hexagonal GeO₂, Al-Si pair (Al_{Ge}–Si_{Ge}) by DFT (r2SCAN) → binding energy (positive if they attract) (Al_Ge(+1) + Si_Ge(0) → Al_Ge–Si_Ge(+1)) 0.08 eV, binding energy (positive if they attract) (Al_Ge(0) + Si_Ge(0) → Al_Ge–Si_Ge(0)) 0.06 eV, binding energy (positive if they attract) (Al_Ge(-1) + Si_Ge(0) → Al_Ge–Si_Ge(-1)) 0.02 eV